DFT results

compound  measured  functional  a-axis lattice constant [angstrom]
zinc blende mercury telluride  a = 6.44 Å (sphalerite)  vdW-DF2  6.897